First-principles data

DFT (PBEsol) predicts that Gd3GaO6 [Cm] (remark: doubtful: the cell and its end members may not have kept one structure) has an energy of mixing from Ga2O3 and Gd2O3 in the C2/m structure of 145.9 meV/atom.